First-principles data

Task: estimate the rev-vdW-DF2 result for an ordered monolayer of the phosphonic acid C11H25O4P (R-PO(OH)2 → RPO3H* + H*, R = 11-hydroxyundecyl, H* on a surface anion) on pristine (10-10) face of GaN (surface density 2.43 molecules per nm², 2 in each cell) (remark: this kind of calculation missed its lab check; such tilts were far too large; protons moved, so the layer isn't quite the equation's product).
Answer: average cant angle of the tails, measured from the surface normal 66.5 deg